SnZrBa2S6 in P4/mmm, tetragonal by PBE (remark: doubtful: it includes the strain energy of another functional's geometry) => heat of formation -1.33 eV per atom
ordered Bi2Se1.5Te1.5 in Pm, monoclinic by PET-OMAD-S (machine-learned potential) => heat of formation -0.26 eV per atom
Ga4Fe in Im-3m, cubic by rVV10 (remark: doubtful: it includes the strain energy of another functional's geometry) => heat of formation -0.09 eV per atom
Ni7Nd2P4 in Pmn21, orthorhombic by PBE => heat of formation -0.86 eV per atom